Computed values

rVV10 predicts that tetragonal Cd2SPo (I-42d, no. 122) has a cell volume per atom of 32.3 Å^3/atom.
HISS predicts that monoclinic NiWSe4 (P2/c, no. 13) has a cell volume per atom of 18.6 Å^3/atom.
r²SCAN predicts that In4GaN3As2 (R3m) has a cell volume per atom of 19.2 Å^3/atom.
r²SCAN gives trigonal Cu3Ir4Pb2 (P-3m1, no. 164) a cell volume per atom of 15.5 Å^3/atom.
HISS gives rhombohedral In3AlAs4 (R3m, no. 160) a cell volume per atom of 26.5 Å^3/atom.
BLYP gives hexagonal BaAuCu (P-6m2, no. 187) a cell volume per atom of 28.2 Å^3/atom.
PET-OMAD-S (machine-learned potential) predicts that orthorhombic YRuIr (Imma, no. 74) (-3% biaxial strain in the (001) plane) has a cell volume per atom of 16.9 Å^3/atom.
GGA-PBEsol predicts that tetragonal CdGeSe2 (P4/mmm, no. 123) has a cell volume per atom of 21.9 Å^3/atom.